{"compound": "PbIn2S4", "space_group": "Cmcm", "method": "r2SCAN", "density [g cm⁻³]": 5.90, "decomposition energy ΔE_d (compound minus competing phases) [meV per atom]": 28, "crystal binding energy relative to isolated atoms [eV/atom]": 3.50, "experiment": "PbIn2S4 (monoclinic): density 5.23 g/cm³ (calculated from X-ray cell)"}
{"compound": "orthorhombic ScLiGeS4", "space_group": "Pnma", "method": "r2SCAN+rVV10", "total magnetic moment per atom [μB per atom]": 0.00}
{"compound": "orthorhombic SnZnBaSe4", "space_group": "Pnnm", "method": "r2SCAN", "ΔH_f [eV/atom]": -1.15}
{"compound": "monoclinic Sc2Ba2Se5", "space_group": "C2/c", "method": "r2SCAN", "density [g cm⁻³]": 4.70, "decomposition energy ΔE_d (compound minus competing phases) [meV per atom]": 63, "crystal binding energy relative to isolated atoms [eV/atom]": 4.87}